First-principles data

Calculations on Cr on Zn's site in BiZn2VO6 (space group P-1) (site 2i at 0.28 0.39 0.67) with r2SCAN with HSE06 band edges yield a number of unpaired electrons in the +4 charge state of 0.00, a number of unpaired electrons in the +3 charge state of 1, a number of unpaired electrons in the +2 charge state of 2, a number of unpaired electrons in the +1 charge state of 3, a number of unpaired electrons in the 0 charge state of 4 and a number of unpaired electrons in the -1 charge state of 5.

With HSE06, we obtain for diffusion of interstitial Ta in 4H-silicon carbide (neutral charge state, unpaired electrons: 1) a migration barrier within the (0 0 1) plane of 1.96 eV.

Calculations on the (101̄1) face of rhombohedral Sr₆BiAl(BO₃)₆ (space group R3̄) (terminated by a half-occupied layer of AlO₂, with O beneath, from the bulk band edges) with HSE06 yield an ionization energy of 7.4 eV.

Calculations on the (001) face of monoclinic hexavanadium tridecaoxide (V₆O₁₃) (space group C2/m) (terminated by 2 O, with O beneath) with r²SCAN yield a workfunction of 5.2 eV.